Within r2SCAN ΔSCF on r2SCAN+rVV10 geometries, a surface Ru atom (bonded to H, 6 Al and 4 Ru; level with the adsorbate-free surface's top heavy atom; one of 3 alike) beside reacted SiH3(NEt2) (split into C4H11NSi (on Al and Ru) and 2 × H (on Ru)) on bare RuAl(110) surface (coverage 1.00 per nm²) (remark: its lab check passed, but had no case like this; other products may be lower) is found to have a Ru 3d5/2 BE shift from the substrate signal of -0.02 eV, a Ru 3d5/2 initial-state shift vs. the substrate line of 0.11 eV and a Ru 3d5/2 XPS shift due to final-state effects, measured from the substrate's own peak of -0.13 eV.
Within PBEsol ΔSCF on r2SCAN+rVV10 geometries, a Ru atom (in C5H5Ru; bonded to 5 C, and to 2 O of the surface) of the adsorbed product of the step O-H* + RuCp2 → O-Ru(C5H5)* + CpH on α-cristobalite SiO2(101) with 4.9 single silanols per nm² (coverage 0.61 per nm²) (remark: not checked against measurements; the product may have lower forms; less sure for a transition metal in a compound) is found to have a core-level Ru 3d5/2 binding-energy shift (relative to Ru bonded to 10 C in gaseous RuCp2) of 0.57 eV.
A Ru atom (bonded to 4 O) of intact adsorbed RuO4 on Ru(0001) fully covered with fcc-site H (coverage 0.99 per nm²) was studied in PBEsol ΔSCF on r2SCAN+rVV10 geometries (remark: not checked against measurements; at best metastable, as a reacted form is lower; less sure for a transition metal in a compound), where its Ru 3d5/2 binding energy shift relative to Ru bonded to 4 O in gas-phase RuO4, with the work function of the adsorbate-free surface added equals -6.70 eV.
Within r2SCAN ΔSCF on r2SCAN+rVV10 geometries, a Ru atom (in C5H5Ru; bonded to 5 C, and to 3 Si of the surface) of the adsorbed product of the step Si-H* + RuCp2 → Si-Ru(C5H5)* + CpH on H-terminated Si(100)-(2×1) (one H per dimer atom) (coverage 0.85 per nm²) (remark: not checked against measurements; the product may have lower forms; less sure, as electrons probably drifted into a level that the hole pulls down; less sure for a transition metal in a compound) is found to have a core-level Ru 3d5/2 binding-energy shift (relative to Ru bonded to 10 C in gaseous RuCp2) of -0.91 eV and a final-state (screening) part of the Ru 3d5/2 shift (relative to Ru bonded to 10 C in gaseous RuCp2) of -2.33 eV.